Computed values

With r²SCAN+rVV10, we obtain for TiVI6 [P-31m] a calculated band gap of 0.62 eV.
With r2SCAN meta-GGA, we obtain for Na3ScO3 [C2/m] a calculated band gap of 2.77 eV.
Calculations on K2CuRhCl6 [P4/mnc] with HSEsol yield a calculated band gap of 1.72 eV.
With GGA-PBE, we obtain for Sc4Ir7Ge6 [Im-3m] a calculated band gap of 0.00 eV.
Calculations on Cs3PbF5 [P63mc] with HSE06 hybrid DFT yield a calculated band gap of 5.82 eV.
Calculations on ThSn2Te4 [I-42d] with HSE06 hybrid DFT yield a calculated band gap of 1.11 eV.
With optB86b-vdW, we obtain for CsSbSe3 [P-1] a calculated band gap of 0.96 eV.
With HSE06 hybrid DFT, we obtain for orthorhombic zinc chloride a calculated band gap of 5.59 eV.
Calculations on Ca2AlAsO6 [P21/c] with HSE06 hybrid DFT yield a calculated band gap of 4.79 eV.
Calculations on Mn3FeAsSe3 [Cm] with r2SCAN meta-GGA yield a calculated band gap of 1.00 eV.
Calculations on AlTeBr [P21/c] with HSE06 hybrid DFT yield a calculated band gap of 3.63 eV.
Calculations on potassium hexafluorobromate [R-3m] with GW (G0W0 from r²SCAN) yield a calculated band gap of 7.08 eV.
Calculations on Li4RuH6 [Im-3m] with r²SCAN+rVV10 yield a calculated band gap of 2.95 eV.
With GGA-PBE, we obtain for FeNi3 [P63/mmc] a calculated band gap of 0.00 eV.
Calculations on MgSbAsO6 [P312] with HSE06 hybrid DFT yield a calculated band gap of 4.63 eV.
Calculations on TlBi2O4Cl [P4/mmm] with HSE06 hybrid DFT yield a calculated band gap of 2.41 eV.
Calculations on Mn4Fe11Ga5 [P4/m] with r2SCAN meta-GGA yield a calculated band gap of 0.00 eV.
Calculations on half-Heusler HfIrSb with rev-vdW-DF2 yield a calculated band gap of 0.83 eV.
Calculations on Mn3NiSi4 [R3] (no spin) with r2SCAN meta-GGA yield a calculated band gap of 0.00 eV.
With r2SCAN meta-GGA, we obtain for HfZr3CN3 [Pm-3m] a calculated band gap of 0.00 eV.
Calculations on CuSi2N3 [Cmc21] with HSE06 hybrid DFT yield a calculated band gap of 3.46 eV.
Calculations on CsRbPt [P63/mmc] with GGA-PBE yield a calculated band gap of 1.40 eV.
Calculations on antimony sulfobromide [P3m1] with HSE06 hybrid DFT yield a calculated band gap of 1.82 eV. When SbSBr (Pnma) is measured, the optical gap is 2.22 eV (optical absorption).
Calculations on NbTe2Cl5 [P-1] with HSE06 hybrid DFT yield a calculated band gap of 0.28 eV.